Q: What does TPSS give for HfMo2Se8 (P-3m1)?
A: The hole mass (harmonic mean over directions) is 0.478 m_e.

Q: What does mTASK give for MgZrIrAl (F-43m)?
A: The hole mass (harmonic mean over directions) is 0.591 m_e.

Task: estimate the N12 result for K2SrMnV2O8 (P-3m1) (remark: doubtful).
Answer: hole mass (harmonic mean over directions) 8.467 m_e

Task: estimate the r²SCAN result for YBiO4 (I41/amd) (biaxial ε∥ = -1.6%, (001) plane) (remark: doubtful).
Answer: hole mass (harmonic mean over directions) 0.807 m_e

Task: estimate the GGA-PBEsol result for Rb2LiAsF6 (Fm-3m) (remark: doubtful).
Answer: hole mass (harmonic mean over directions) 2.539 m_e

Q: What does r²SCAN+D3(BJ) give for SO2 (Aea2) (under 2 GPa)?
A: The hole mass (harmonic mean over directions) is 1.591 m_e.

In the lab, unstrained GaAs (zincblende, F-43m) shows a hole mass of 0.48 m_e (298 K).
Task: estimate the GGA-PBEsol result for 2H-GaAs (biaxial ε∥ = -1.5%, (11-20) plane).
Answer: hole mass (harmonic mean over directions) 0.103 m_e, energy relative to the unstrained cell 5.148 meV/atom and mean in-plane stress, positive in tension -2.336 GPa

Q: What does HISS give for C16H16N2Te4 (P-1) (remark: doubtful)?
A: The hole mass (harmonic mean over directions) is 1.622 m_e.

Task: estimate the MS-PBEl result for SbGaO3 (Pnma) (remark: doubtful).
Answer: hole mass (harmonic mean over directions) 2.358 m_e

Task: estimate the TPSS result for NaLi2Rh3Se6 (R-3).
Answer: hole mass (harmonic mean over directions) 1.507 m_e

Q: What does PBEsol+D3(BJ) give for NaAlSe2 (P-3m1)?
A: The hole mass (harmonic mean over directions) is 0.532 m_e, the shear modulus (Hill average) is 35.75 GPa, the Young's modulus (Hill average) is 88.03 GPa, the elastic constant C11 is 122.3 GPa and the elastic constant C12 is 37.15 GPa.

Q: What does rev-vdW-DF2 give for SrBi2O4 (C2/m) (biaxial ε∥ = -2%, (100) plane) (remark: doubtful)?
A: The hole mass (harmonic mean over directions) is 1.660 m_e.

Task: estimate the r²SCAN result for K4ThSe4 (C2/m) (remark: doubtful).
Answer: hole mass (harmonic mean over directions) 1.547 m_e

Task: estimate the GGA-PBEsol result for Li2AlGaSSe3 (P1).
Answer: hole mass (harmonic mean over directions) 0.539 m_e

Q: What does mBJ give for KTlO (C2/m) (uniaxial strain ε = -2.4% along [010])?
A: The hole mass (harmonic mean over directions) is 1.496 m_e.

Q: What does vdW-DF-cx give for Mg2HgZnSe4 (R3m)?
A: The hole mass (harmonic mean over directions) is 0.257 m_e.